First-principles data

Pd (palladium) (Fm3̄m), slip by 1/6[112̄] on the (111) plane, εzz = −3% (z ∥ plane normal), enthalpy at the corresponding fixed σzz
functional: r²SCAN
slip vector magnitude: 1.596 Å

gaseous WCl3Br2⁻, triplet, anion of: dibromotrichlorotungsten
functional: B2GP-PLYP-D3(BJ)//ωB97X-D3(BJ)
remark: the singlet is spin-contaminated, so the true gap is probably about twice this
ΔE_elec(singlet − triplet): 0.40 eV

GaAs (F-43m), C on Ga's site at the perfect screw dislocation, Burgers vector 1/2⟨110⟩, line along ⟨110⟩, core structure: glide set, reconstructed with a double period, one defect per 16.0 Å of line
functional: r²SCAN
nearest-neighbor distance of C at the dislocation core, charge state +1: 1.88 Å
net atomic charge of C at the dislocation core from Löwdin population analysis, charge state +1: -0.62 e
core-centre distance of the minimum-energy site, charge +1: 1.4 Å
excess Voronoi volume of its most stable site in the clean dislocation core, for charge state +1: 5.5 %

gaseous ZrHF2, name: difluorohydridozirconium
functional: ωB97M-V//ωB97X-D3(BJ)
contribution of zirconium 4d atomic orbitals to the molecular orbital holding the excess electron in the relaxed anion: 55 %
contribution of zirconium 5s atomic orbitals to the molecular orbital holding the excess electron in the relaxed anion: 41 %
RMS radius of the excess-electron orbital in the relaxed anion: 2.1 Å

Ti-doped polar orthorhombic Hf₀.₅Zr₀.₅O₂ (Pca2₁) with Ti on 3.12% of cation sites, zero stress, single Zr₁₆Hf₁₅TiO₆₄ SQS, lowest-energy unconstrained switching path found, 32 f.u. reversed
functional: r²SCAN
remark: not checked against measurements; its saddle is one of uniform reversal
switching barrier Eb: 51.9 meV per formula unit

Si(100)-(2×1), with one OH and one H on each dimer, and every OH on the same side of the row, band of the symmetric C-H stretch of CH2 bonded to C and N (the higher in wavenumber of 2 such; one mode per cell) at the reacting site after the step O-H* + Hf(NEtMe)4 → O-Hf(NEtMe)3* + HNEtMe, 1.2 nm² cell
functional: r2SCAN+rVV10
remark: not checked against measurements; this method's intensities are noisy on Si and Ge, and weak ones by twofold or more; the product may have lower forms
surface-normal component of the infrared intensity per cell: 7.0 km/mol

bare Cu(111) vs. a-Al₂O₃ (7.2 OH/nm²), initial uptake of HfCl4 with no inhibitor, partial pressure of the precursor: 10 Pa
functional: transition-state theory on r2SCAN+rVV10 (no better than guessing on published processes)
remark: this method missed its lab check on sticking probabilities; first steps on ideal surfaces, not a film's selectivity; one patch of a glass that a learned potential made; the limits are for a further step that takes 1 s or no time; the slab has a lower form; this approach missed its lab check on selectivity; uptake on Al2O3 may be too high
lower limit of log10 of the uptake-rate ratio Cu(111)/Al₂O₃ at 150 °C: -3.0
lower limit of log10 of the uptake-rate ratio Cu(111)/Al₂O₃ at 250 °C: -5.5
lower limit of log10 of the uptake-rate ratio Cu(111)/Al₂O₃ at 350 °C: -7.2
upper limit of log10(R_Cu(111)/R_Al₂O₃) for uptake at 150 °C: 0.0
upper limit of log10(R_Cu(111)/R_Al₂O₃) for uptake at 250 °C: 0.0
upper limit of log10(R_Cu(111)/R_Al₂O₃) for uptake at 350 °C: 0.0

a-InGaZnO₄ model prepared by cooling at 3 K/ps, O atom (bonded to 2 In and 2 Zn at 2.04 to 2.19 Å), quenched sample no. 7, free of defects
functional: LAK on r2SCAN geometries
remark: such values missed their lab check; a learned potential made the glass
¹⁷O quadrupole coupling C_Q (eQV_zz/h): 1.14 MHz

AlMeCl2 adsorbed on bare cubic TaN(100), distorted, coverage 0.65 per nm², intact
functional: vdW-DF2
remark: the same calculation in r2SCAN+rVV10 missed its lab check; the thin slab distorts; counts from the monomer, though the vapour can be largely dimers; the surface is metastable, as it has a lower form
adsorption energy E_ads (negative = exothermic): -2.46 eV

gas-phase reaction WF6 + C6H5OH → W(OC6H5)F5 + HF, second reactant: a molecular model of a phenolic hydroxyl; surface modeled: an oxidised carbon mask, or a resist
functional: ωB97M-V//ωB97X-D3(BJ)
remark: not checked against measurements
enthalpy of the singlet transition state relative to the separated reactants at 298 K: 68.6 kJ mol⁻¹

silver atom replacing ruthenium at the Σ3 [11̄0](112) symmetric tilt grain boundary in RuAl of CsCl type, A = 0.87 nm² per solute
functional: RPBE
remark: not checked against measurements
Rice-Wang embrittlement energy per solute atom, signed negative for embrittlers and positive for cohesion enhancers, solute at its lowest-energy site on either fracture surface: -1.42 eV

a-TiO₂ (4.1 OH/nm²), reaction Ru(tmm)(CO)3 → Ru(tmm)(CO)2* + CO (Ru(tmm)(CO)3 = tricarbonyl(trimethylenemethane)ruthenium) at a full inhibitor layer of (dimethylamino)trimethylsilane (bound by SiMe3(NMe2) + H* → SiC3H9* + C2H7N; 3.4 per nm²), less one molecule per cell,, in-plane cell area 1.46 nm²
functional: r2SCAN+rVV10
remark: one patch of a glass that a learned potential made
Bader partial charge on the reacting O atom in the transition-state structure: -1.18 e
Bader partial charge on the reacting Ru atom in the transition-state structure: 0.88 e
Bader partial charge on the reacting C atom in the transition-state structure: 1.08 e

5-atom In cluster on Ru(0001), with a full layer of H in fcc hollows, lowest-energy 2D structure, lying flat
functional: r2SCAN+rVV10
shortest In-In internuclear distance in the cluster: 3.19 Å
shortest adsorbate–H(surface) distance: 2.20 Å
cluster net charge from Bader analysis: 1.83 e
ms of the cluster (Hirshfeld, net): 0.0 μB
adhesion energy relative to the free cluster frozen in its supported geometry (positive = bound): 6.82 eV

amorphous mixed oxide of indium, gallium and zinc in the atomic proportions 1:3:2, O atom (bonded to 2 Ga and 1 Zn; 3.02 Å from the defect) at an O vacancy (charge 0; the missing O was bonded to 2 Ga and 1 Zn; nearest metals Ga at 1.6 Å, Ga at 1.7 Å, Zn at 1.8 Å, Ga at 3.7 Å and Zn at 3.9 Å)
functional: LAK on r2SCAN geometries
remark: such values missed their lab check; a learned potential made the glass
¹⁷O quadrupole coupling C_Q (eQV_zz/h): 4.66 MHz

O_i in a-In-Zn-O (In:Zn = 1:5), at a site where it rests at charge 0 as a peroxide ion, with O bonded to Zn at 1.96 Å, Zn at 2.01 Å, Zn at 2.17 Å, and O bonded to Zn at 2.05 Å, In at 2.20 Å
functional: DD-PBE0
remark: a learned potential made the glass; not checked against measurements, and a related check on crystals missed; one site in one model
(−2/0) level's depth below the conduction band minimum: 0.90 eV
(−2/0) level relative to the valence band maximum: 1.79 eV

(Al, Ta) co-doped monoclinic HfO₂ (P21/c) with 6.25% Al and 6.25% Ta on the cation sites, in-plane cell vectors of the polar phase's (001) plane scaled by +2% biaxial strain, own orientation of lowest energy, one special quasi-random Hf₂₈Al₂Ta₂O₆₄ cell
functional: HSE06 on r2SCAN+rVV10 geometries
remark: not checked against measurements
computed electronic band gap (counting any defect levels): 5.2 eV

the reaction CH3OH* → CH2OH* + H* on Si-terminated Mo3Si(110)
functional: RPBE//rev-vdW-DF2
remark: not checked against measurements
energy of reaction with all species adsorbed separately: 0.52 eV

capture of a free electron by vapor-phase CuF(NH₂) with dissociation to CuF⁻ + NH₂
functional: CCSD(T)//ωB97X-D3(BJ)
remark: not checked against measurements
0 K thermochemical limit for the reaction: 1.34 eV

amorphous In-Ga oxide (In:Ga = 1:1), O atom (bonded to 1 In and 2 Ga; to 1 In and 3 Ga without the defect; 3.13 Å from the defect) at an O vacancy (charge +2; the missing O was bonded to 2 In and 1 Ga; nearest metals Ga at 2.5 Å, In at 2.5 Å, In at 2.6 Å, Ga at 2.7 Å and In at 3.4 Å)
functional: HSE06 on r2SCAN geometries
remark: such values missed their lab check; a learned potential made the glass
¹⁷O quadrupole coupling C_Q (eQV_zz/h): 3.83 MHz

amorphous mixed oxide of indium, gallium and zinc in the atomic proportions 5:1:3, nearest metal to an H on metal at interstitial H (charge -1)
functional: HSE06 on r2SCAN geometries
remark: such values missed their lab check, which had only other elements; a learned potential made the glass; some sites include a lasting rearrangement of the glass; most sites probably have a lower form
¹¹⁵In C_Q magnitude (mean of 9 In sites): 240 MHz
¹¹⁵In quadrupole coupling e²qQ/h (C_Q), smallest magnitude among 9 sites occupied by In: 122 MHz
magnitude of the ¹¹⁵In NQCC C_Q, highest of 9 In-occupied sites: 379 MHz
spread (1 s.d.) in the absolute value of the nuclear quadrupole coupling constant C_Q of ¹¹⁵In among 9 sites where the atom is indium: 81 MHz

hydroxylated monoclinic ZrO2(-111), with 4.5 bridging OH per nm², C atom (in C6H18N3O3Zr; bonded to 3 H and N; one of 5 alike) of the adsorbed product of the step O-Zr(NMe2)3* + O3 → O-Zr(NMe2)2(NMeCH2-OOOH)* (earlier: Zr(NMe2)4 binds at O-H and loses NMe2 as HNMe2), coverage 0.75 per nm²
functional: r2SCAN on r2SCAN+rVV10 geometries
remark: the product may have lower forms
ground-state q_Bader(C): 0.41 e
QTAIM charge of C in the presence of the core hole, including the hole's charge: -0.74 e
number of electrons gained by the adsorbate on core-hole formation from Bader analysis, which overestimates the charge transfer: 0.19
max–min spread in initial-state C 1s chemical shifts among like atoms: 0.57 eV

rutile TiO2 with 2 Al for Ti and 1 O vacancy in 16 formula units, lowest arrangement found, (110) film clamped to the lattice of SnO2, space group P1
functional: r2SCAN+rVV10
remark: not checked against measurements; the rutile cell can't hold a distortion that may lower it; for one orientation of the dopants
effective coordination number of Ti: 4.5
maximum displacement of titanium atoms from their ideal sites: 0.43 Å
maximum displacement of oxygen atoms from their ideal sites: 0.27 Å

*CH₃C(CH)N + *O → *CH₃C(C)N + *OH on Co(0001)
functional: r2SCAN+rVV10//rev-vdW-DF2
remark: not checked against measurements
energy of reaction with all species adsorbed separately: 0.42 eV

Fe-substituted polar orthorhombic HfO₂ with Fe on 12.5% of cation sites and 3.12% of the O sites vacant to compensate it, σ = 0, Hf₂₈Fe₄O₆₂ SQS (one configuration), homogeneous P reversal through Pbcm, O anions traversing the metal planes
functional: r²SCAN
remark: the same calculation in r2SCAN+rVV10 missed its lab check; includes an atom's hop to another site; real films switch at far lower fields
homogeneous-switching coercive field from the path's steepest slope, forward: 17.8 MV/cm
intrinsic Ec from the steepest slope of the path (backward): 15.3 MV/cm

Si₄₄O₆₆ model of amorphous SiOₓ with x = 1.5, reaction Si-Si + HF → Si-F + H-Si of one molecule with one Si-Si bond, at one 2.37 Å bond picked for a low product, with the attacked Si bonded to 3 O and 1 Si, and the leaving Si to 2 O and 2 Si at angles of 99°, 109° and 117° to the bond
functional: r2SCAN on r2SCAN+rVV10 geometries
remark: the same calculation in r2SCAN+rVV10 missed its lab check on reaction energies; the glass is a bond-switching model
ΔEr with respect to the isolated gas molecule and the empty glass host (exothermic if < 0): -1.81 eV

all-amorphous HfO₂-on-SiO₂ stack, O atom (bonded to 1 Si at 1.63 Å and 2 Hf at 2.08 to 2.22 Å; 4.7 Å from the defect's centre; 1.0 Å into the amorphous HfO2 from the interface) at an O vacancy (charge -2; 3.1 Å into the amorphous SiO2 from the interface) in a stack
functional: HSE06 ΔSCF
remark: atoms' shifts narrowly missed their lab check; one small model of the interface
ΔEB(O 1s) referenced to the average line position inside the a-HfO₂ layer without the defect: 0.24 eV

SiH₃SiH₂SiH₂* → SiH₂SiH₂* + SiH₃* on Si-terminated Mo₅Si₃(110)
functional: optB88-vdW//rev-vdW-DF2
remark: the same calculation in rev-vdW-DF2 missed its lab check; a bond is so stretched that an adsorbate may be little more than its pieces
activation energy from the adsorbed reactant: 0.12 eV

gas-phase reaction Si(nPr)F3 → SiHF3 + propene
functional: r2SCAN-D4//PBE0-D3(BJ)
remark: not checked against measurements
ΔH(298 K) of reaction: 137.6 kJ mol⁻¹

bulk AlF3 (R-3c), etch reaction AlF3(s) + 2 PMe3(g) → AlF3(PMe3)2(g)
functional: rev-vdW-DF2//r2SCAN+rVV10
remark: only r2SCAN+rVV10 has a lab check's verdict
overall ΔE per removed atom: 0.77 eV

Mg-substituted polar orthorhombic HfO₂ with Mg on 3.12% of cation sites and 1.56% of the O sites vacant to compensate it, (111) film, -1% biaxial strain, one Hf₃₁MgO₆₃ SQS
functional: GGA-PBEsol
remark: not checked against measurements
computed electronic band gap (counting any defect levels): 3.8 eV

ferroelectric LiNbO3 (R3c), Mo on Nb's site
functional: DD-RSH-CAM
remark: less sure for a partly filled d or f shell; a charge may not be stable
(0/+1) level relative to the valence band maximum: 4.04 eV
(0/+1) level's depth below the conduction band minimum: 2.26 eV
(−1/0) level relative to the valence band maximum: 4.27 eV
(−1/0) level's depth below the conduction band minimum: 2.02 eV
(−2/−1) level relative to the valence band maximum: 4.49 eV
(−2/−1) level's depth below the conduction band minimum: 1.80 eV

Ge-substituted GaN (P63mc, N-site dopant fraction 2.08%, dopant density 9.2×10²⁰ cm⁻³), periodic charge-neutral doping, pristine r2SCAN lattice constants, SOC not included
functional: LAK on r2SCAN geometries
remark: not checked against measurements; one dopant per cell can't show mixed charge states
free carriers per dopant in the host bands: 0.00